With HISS, we obtain for the nitrogen-vacancy–hydrogen complex near the interface of Si3N4-capped polar GaN (1.2 Å into the amorphous Si3N4 from interface 1, the Ga face, (0001), of GaN against Si3N4) (remark: one site in one model; the passivant doesn't stay bonded at the defect; not checked against measurements) an E_pass (vs. H2 molecules, EF at GaN midgap, exothermic if negative) of -0.60 eV.